Computed values

* gaseous In(OMe)2, name: dimethoxoindium: ωB97M-V//ωB97X-D3(BJ) In 5s character of the excess-electron orbital in the relaxed anion 44 %, O 2p character of the excess-electron orbital in the relaxed anion 26 %, In 5p character of the excess-electron orbital in the relaxed anion 20 %, √⟨r²⟩ of the excess-electron orbital at the anion's equilibrium structure 2.1 Å